[DFT-r2SCAN] Sn4TaTi in I4/mcm: electrons per atom (filled shells, Ti 3d) = 2.8, band centre from the Fermi level (filled shells, Ti 3d) = -1.38 eV, electrons per atom (filled shells, Ta 5d) = 4.3, band centre from the Fermi level (filled shells, Ta 5d) = -1.82 eV, electrons per atom (filled shells, Sn 5s) = 1.4, band centre from the Fermi level (filled shells, Sn 5s) = -7.12 eV
[r2SCAN+rVV10] C18H16N2O2S2 in P-1: energy above hull = 226 meV/atom, cohesive energy = 5.01 eV/atom, density = 1.53 g/cm³
[DFT-r2SCAN] IrScY in C2/m: nearest neighbours (Sc–Ir) = 2.69 Å, nearest neighbours (Y–Ir) = 2.89 Å
[r2SCAN shifted to the HSE06 gap] barium metagermanate in P-62m: onset of direct absorption at 1 per μm = 5.48 eV, theoretical onset above band gap = 0.46 eV, onset of direct absorption at 10 per μm = 6.15 eV, direct absorption at 589 nm = 0.00 per μm, efficiency of an ideal solar cell 0.5 μm thick by direct absorption = 0.0 %
[DFT-r2SCAN] IrPtBaO6 in P312: bulk over shear modulus = 2.85, longitudinal sound speed = 4.43 km/s, transverse sound speed = 2.17 km/s, mean sound speed = 2.43 km/s, Debye temperature = 292 K, minimum lattice thermal conductivity = 0.79 W/(m K)
[DFT-r2SCAN] Sc2Mo in P4/nmm: permittivity at 633 nm (ε1) = -0.01, permittivity at 633 nm (ε2) = 18
[DFT-r2SCAN] Ca2V2O7 in P-1: distance to the next valence band = 0.07 eV
[DFT-r2SCAN] ZnLiKSe2 in I-4m2: energy above hull = 0.0 meV/atom, cohesive energy = 3.04 eV/atom, density = 3.85 g/cm³
[DFT-r2SCAN] Ni4Fe3Zr2 in C2/m: magnetic moment = 0.86 μB/atom
[r2SCAN+rVV10] RuCaKCl6 in P-31c: volume = 27.8 Å³/atom
[r2SCAN+rVV10] Bi2IrSe4Cl in C2/m: quadrupole coupling size (Cl) = 14.8 MHz, highest NQR line (Cl) = 7.90 MHz
[r2SCAN+rVV10] GaSrBa in I4mm: shear modulus = 12.0 GPa, Young's modulus = 29.6 GPa, Poisson ratio = 0.23, density = 4.12 g/cm³, hydrostatic bulk modulus = 17.9 GPa, universal anisotropy index = 0.53
[DFT-r2SCAN] LiLuSe2 in R-3m: mean Bader basin volume (Li) = 4.0 Å³, mean Bader basin volume (Lu) = 14.3 Å³, mean Bader basin volume (Se) = 35.2 Å³
[r2SCAN+rVV10] C5H11Cl2N3 in P2_1: mean Bader charge (C) = 0.45 e, mean Bader charge (H) = 0.29 e, mean Bader charge (N) = -1.29 e, mean Bader charge (Cl) = -0.78 e
[DFT-r2SCAN] In6Ba11O3 in I4/mcm: mean Bader basin volume (Ba) = 30.6 Å³, mean Bader basin volume (In) = 47.2 Å³, mean Bader basin volume (O) = 17.4 Å³
[r2SCAN+U] Ba3YFe2O9 in P-3m1: bulk modulus = 129 GPa